{"compound": "vacancy-ordered double perovskite Rb2SnBr6", "space_group": "Fm-3m", "system": "(111) surface, 12.3 Å film", "method": "PBE0@PBE", "calculated VBM–CBM gap [eV]": 3.3}
{"compound": "CN2Zr3", "space_group": "No. 164", "system": "Zr-site Ta (Ta_Zr) (next to 6 N), x_Ta = 16.7%", "method": "PBE", "remark": "doubtful: differences from other cells or methods may come from unequal k-meshes, smearings or other settings", "DOS near E_F (about ±0.4 eV) [states/eV per atom]": 0.304}